Within r2SCAN+rVV10, a restructured α-cristobalite-phase SiO$_2$(101) with NH$_2$ present, following replacement of 1.2 NH$_2$ per square nanometre by F (cell area 1.63 nm²) (remark: from a provisional projection; the surface is metastable, as it has a lower form) is found to have a ⟨ICOHP⟩ of F–Si bonds, added F bound to 1 Si of -8.92 eV and a mean F-Si bond order (ICOBI) for added F bonded to 1 Si of 0.66.